Calculated properties

non-crystalline In-Zn oxide of metal composition In:Zn = 1:1, O atom (bonded to 1 In and 2 Zn; 1.72 Å from the defect) at interstitial H (charge +1; as a hydroxyl; nearest metals In at 2.5 Å, In at 2.7 Å, In at 2.7 Å, Zn at 2.8 Å and Zn at 2.9 Å) by LAK on r2SCAN geometries (remark: such values missed their lab check; a learned potential made the glass; includes a lasting rearrangement of the glass) -> oxygen-17 quadrupolar coupling C_Q -2.96 MHz
low-density a-InGaZnO<sub>4</sub> model with ρ = 4.75 g·cm⁻³, O atom (bonded to 2 In and 1 Zn at 1.99 to 2.09 Å), quenched sample no. 7, free of defects by LAK on r2SCAN geometries (remark: such values missed their lab check; a learned potential made the glass) -> oxygen-17 quadrupolar coupling C_Q 4.17 MHz
non-crystalline In-Ga oxide of metal composition In:Ga = 3:1, O atom (bonded to 4 In; 3.18 Å from the defect) at an O vacancy (charge +2; the missing O was bonded to 4 In; nearest metals In at 2.3 Å, In at 2.3 Å, In at 2.5 Å, In at 3.0 Å and In at 3.2 Å) by r2SCAN (remark: such values missed their lab check; a learned potential made the glass; includes a lasting rearrangement of the glass) -> oxygen-17 quadrupolar coupling C_Q 4.11 MHz, EFG asymmetry parameter η 0.40
amorphous InGaZnO_x (In/Ga/Zn molar ratio 4/1/1), O atom (bonded to 2 In and 2 Zn; 2.97 Å from the defect) at an O vacancy holding one H (charge +1; as H on metal; the missing O was bonded to 3 In and 1 Zn; nearest metals In at 2.0 Å, In at 2.2 Å, Zn at 2.3 Å, In at 2.4 Å and Zn at 3.2 Å) by HSE06 on r2SCAN geometries (remark: such values missed their lab check; a learned potential made the glass) -> oxygen-17 quadrupolar coupling C_Q 2.04 MHz
amorphous InGaZnO_x (In/Ga/Zn molar ratio 4/2/3), O atom (bonded to 2 Ga and 1 Zn; 2.85 Å from the defect) at an O vacancy holding one H (charge -1; as H on metal; the missing O was bonded to 2 In and 1 Ga; nearest metals In at 1.9 Å, In at 2.1 Å, Ga at 2.9 Å, In at 3.1 Å and Ga at 3.2 Å) by r2SCAN (remark: such values missed their lab check; a learned potential made the glass; it may ionize in a larger cell; metals trap two of the electrons, and in HSE06 such forms are almost never as stable as charge +1; includes a lasting rearrangement of the glass) -> oxygen-17 quadrupolar coupling C_Q 5.36 MHz, EFG asymmetry parameter η 0.37
amorphous InGaZnO_x (In/Ga/Zn molar ratio 2/1/1), O atom (bonded to 1 In, 1 Ga and 1 Zn at 1.83 to 2.08 Å) (the higher in coupling of 2 such), quenched sample no. 5, free of defects by LAK on r2SCAN geometries (remark: such values missed their lab check; a learned potential made the glass) -> oxygen-17 quadrupolar coupling C_Q 4.94 MHz
amorphous In-Ga-Zn oxide (In:Ga:Zn = 2:1:2), O atom (bonded to 2 In, 1 Ga and 1 Zn; 3.87 Å from the defect) at an O vacancy holding one H (charge +1; as H on metal; the missing O was bonded to 3 In and 1 Ga; nearest metals Ga at 1.9 Å, In at 2.2 Å, In at 2.4 Å, In at 2.5 Å and Ga at 3.4 Å) by r2SCAN (remark: such values missed their lab check; a learned potential made the glass) -> oxygen-17 quadrupolar coupling C_Q 0.90 MHz, EFG asymmetry parameter η 0.81
amorphous InGaZnO_x (In/Ga/Zn molar ratio 1/4/1), O atom (bonded to 3 Ga; 3.65 Å from the defect) at interstitial H (charge -1; as a hydroxyl; nearest metals Ga at 2.4 Å, Ga at 2.4 Å, Ga at 2.4 Å, Ga at 2.5 Å and Ga at 2.8 Å) by r2SCAN (remark: such values missed their lab check; a learned potential made the glass; it may ionize in a larger cell; metals trap two of the electrons, and in HSE06 such forms are almost never as stable as charge +1) -> oxygen-17 quadrupolar coupling C_Q 3.69 MHz, EFG asymmetry parameter η 0.43